Calculated properties

## orthorhombic FeMoSc (Imma, #74)
SevenNet-0 (machine-learned potential) results
softest optical mode frequency at q = 0 (negative if unstable): 77.39 cm^-1

## tetragonal AlCuY2 (P4/mmm, #123)
PET-OMat-S (machine-learned potential) results
softest optical mode frequency at q = 0 (negative if unstable): 103.4 cm^-1

## tetragonal InPd2Zr2P (I-42d, #122)
GGA-PBEsol results
softest optical mode frequency at q = 0 (negative if unstable): 94.91 cm^-1

## ZrV3Rh12 (Im-3m)
PET-MAD-S 1.6 (machine-learned potential) results
softest optical mode frequency at q = 0 (negative if unstable): 99.16 cm^-1